Calculated properties

PBEsol ΔSCF on r2SCAN+rVV10 geometries gives a surface Hf atom (bonded to 6 O, and to F of the adsorbate; 1.6 Å below the adsorbate-free surface's top heavy atom; one of 2 alike) beside intact adsorbed ClF3 on hydroxylated monoclinic HfO2(-111), with 2.3 terminal OH and 2.3 bridging OH per nm² (coverage 0.76 per nm²) (remark: its lab check passed, but had no case like this; partly dissociated, with a bond stretched by over 18%; its calibration, in a metal, may not carry over; at best metastable, as a reacted form is lower; less sure for a transition metal in a compound) a BE(Hf 4f7/2) relative to E_vac of the surface prior to adsorption (single-line experimental calibration) of 21.20 eV.

r2SCAN ΔSCF on r2SCAN+rVV10 geometries predicts that a Hf atom (in C16H41HfN4; bonded to 4 N, and to O of the surface) of reacted Hf(NEt2)4 (turned into C16H41HfN4 (with H from the slab, on O)) on amorphous SiO2 with 4.1 OH per nm² (coverage 0.34 per nm²) (remark: its lab check passed, but had no case like this; one small patch, and a learned potential made the glass; the surface is metastable, as it has a lower form; its calibration, in a metal, may not carry over; other products may be lower; less sure for a transition metal in a compound) has a BE(Hf 4f7/2) relative to E_vac of the surface prior to adsorption (single-line experimental calibration) of 20.63 eV.

HSE06 ΔSCF on r2SCAN+rVV10 geometries gives a Hf atom (bonded to 4 Cl, and to 3 O of the surface) of intact adsorbed HfCl4 on AlN(0001) with 0.75 ML OH and 0.25 ML H2O together capping every top Al atom (surface coverage 1.00 nm⁻²) (remark: its lab check passed, but had no case like this; the slab has an unscreened polarization field; the surface is metastable, as it has a lower form; the slab's own field lowers the top's lines by roughly 0.55 eV against the substrate's; its calibration, in a metal, may not carry over; at best metastable, as a reacted form is lower; a bond of the surface opens; less sure for a transition metal in a compound) a BE(Hf 4f7/2) relative to E_vac of the surface prior to adsorption (single-line experimental calibration) of 21.87 eV.

HSE06 ΔSCF on r2SCAN+rVV10 geometries gives a Hf atom (in Cl3Hf; bonded to 3 Cl, and to 3 O of the surface) of the adsorbed product of the step HfCl4 → HfCl3* + Cl* on bare α-Al2O3(0001) (coverage 0.73 per nm²) (remark: its lab check passed, but had no case like this; its calibration, in a metal, may not carry over; the product may have lower forms; less sure for a transition metal in a compound) a BE(Hf 4f7/2) relative to E_vac of the surface prior to adsorption (single-line experimental calibration) of 22.42 eV.

PBEsol ΔSCF on r2SCAN+rVV10 geometries predicts that a Hf atom (in C4H14HfN3; bonded to 3 N, and to 2 N of the surface) of the adsorbed product of the step N-Hf(NMe2)3* + NH3 → N-Hf(NH2)(NMe2)2* + HNMe2 (earlier: Hf(NMe2)4 binds at N-H and loses NMe2 as HNMe2) on β-Si3N4 (0001) with surface densities of 6.0 nm⁻² for NH2 and 6.0 nm⁻² for NH (surface coverage 0.67 nm⁻²) (remark: its lab check passed, but had no case like this; its calibration, in a metal, may not carry over; the product may have lower forms; less sure for a transition metal in a compound) has a BE(Hf 4f7/2) relative to E_vac of the surface prior to adsorption (single-line experimental calibration) of 18.76 eV.

r2SCAN ΔSCF on r2SCAN+rVV10 geometries predicts that a Hf atom (bonded to 4 O, and to N of the surface) of intact adsorbed Hf(OMe)4 on bare TiN(100) surface (surface coverage 0.86 nm⁻²) (remark: its lab check passed, but had no case like this; its calibration, in a metal, may not carry over; less sure for a transition metal in a compound) has a Hf 4f7/2 BE (vs. EF, one-point calibration to experiment) of 15.98 eV.

r2SCAN ΔSCF on r2SCAN+rVV10 geometries gives a Hf atom (in C9H24HfN3; bonded to 3 N, and to Si of the surface) of the adsorbed product of the step Si-H* + Hf(NEtMe)4 → Si-Hf(NEtMe)3* + HNEtMe on Si0.5Ge0.5(100)-(2×1), with one H on each dimer atom (coverage 0.82 per nm²) (remark: its lab check passed, but had no case like this; one random arrangement of the alloy; its calibration, in a metal, may not carry over; the product may have lower forms; less sure for a transition metal in a compound) a BE(Hf 4f7/2) relative to E_vac of the surface prior to adsorption (single-line experimental calibration) of 20.01 eV.

PBEsol ΔSCF on r2SCAN+rVV10 geometries gives a Hf atom (in C6H18HfN3; bonded to 3 N, and to O and 2 Ru of the surface) of the adsorbed product of the step Hf(NMe2)4 → Hf(NMe2)3* + NMe2* on (2×2)-O_hcp/Ru(0001) at θ_O = 0.25 (surface coverage 0.99 nm⁻²) (remark: its lab check passed, but had no case like this; its calibration, in a metal, may not carry over; the product may have lower forms; less sure for a transition metal in a compound) a Hf 4f7/2 BE (vs. EF, one-point calibration to experiment) of 14.86 eV.